DFT results

With PBEsol, we obtain for Cs3KAg4O4 in Imm2 a ΔE_mix vs. I4/mmm CsAgO and I4/mmm KAgO of 12.79 meV per atom.